| Compound | System | Functional | Remark | Bader charge of the reacting Zn atom at the transition state [e] | Bader charge of the reacting S atom at the transition state [e] | Bader charge of the reacting C atom at the transition state [e] | Bader charge of the reacting Cl atom at the transition state [e] |
|---|---|---|---|---|---|---|---|
| bare zinc-blende ZnS(110) | etch step CCl4(g) → CCl3 (near the surface, with no covalent bond to it) + Cl (on 1 Zn), where the CCl3 is held as a cation (CCl4 breaking its C-Cl bond), 1.22 nm² cell | r²SCAN+rVV10 | the saddle may be that of another motion | 1.02 | -0.91 | 0.45 | -0.62 |